* bare Cu(111) surface versus a methylated amorphous SiO$_2$ surface used to model SiOCH, with 2.8 Si-CH$_3$ and 1.4 OH per nm², initial uptake of RuO4 after the inhibitor aniline (100 Pa; a full layer wherever it stays), under 10 Pa of precursor: transition-state theory on optB88-vdW//r2SCAN+rVV10 (no better than guessing on published processes) (remark: r2SCAN+rVV10 missed its lab check on sticking probabilities; first steps on ideal surfaces, not a film's selectivity; one patch of a glass that a learned potential made; the slab may have a lower form; this approach missed its lab check on selectivity; uptake on Cu(111) may be too low; uptake on SiOCH is rough) log10 of the uptake rate on Cu(111) over that on SiOCH (150 °C) 12.0, log10 of the uptake rate on Cu(111) over that on SiOCH (250 °C) 10.5, log10 of the uptake rate on Cu(111) over that on SiOCH (350 °C) 9.5